Calculated properties

Q: What does ωB97M-V//r²SCAN+rVV10 give for the reaction PH3 → PH2* + H* (with the H going to the surface's N, opening one of the surface's Si-N bonds) on a-Si₃N₄ with 4.3 NH₂/nm² and 4.3 NH/nm² (lateral cell area: 1.16 nm²) (remark: r2SCAN+rVV10 missed its lab check on barriers; an unconfirmed saddle; its edge-sharing tetrahedra may be unusually reactive; one patch of a glass that a learned potential made; the saddle may be that of another motion; the slab has a lower form)?
A: The activation barrier (from the adsorbed state) is 1.12 eV and the transition-state energy (relative to the separated reactants) is 0.76 eV.

Q: What does rev-vdW-DF2//r²SCAN+rVV10 give for the etch step *HfF5 + *O + HF(g) + H2O(g) → *HfF5-F + *O-H + H2O(g) (HF splitting its H-F bond over HfF5 and O, with H2O as the proton's relay) on m-HfO₂(1̄11) fluorinated to 18.3 F per nm² (lateral cell area of 1.31 nm²) (remark: not checked against measurements; a barrierless path may exist; a higher saddle may lie on the way; other bonds change too; the saddle covers only a later part of the step; the saddle may be that of another motion; the surface is metastable, as it has a lower form)?
A: The activation barrier (from the start of the path) is 1.34 eV, the transition-state energy (relative to the separated reactants) is -0.43 eV and the overall barrier (largest rise from any state to a later one, desorption included) is 2.08 eV.